With r2SCAN+rVV10 on rescaled rev-vdW-DF2 geometries, we obtain for interstitial nitrogen beneath the stepped Mo(321) surface (3 N adatoms per cell (5.4 nm⁻²), the most weakly bound one moved to its preferred subsurface site no deeper than 2.15 Å while the rest remain adsorbed) (remark: the same calculation in rev-vdW-DF2 missed its lab check on pure metals) an energy relative to N on the surface of 1.25 eV.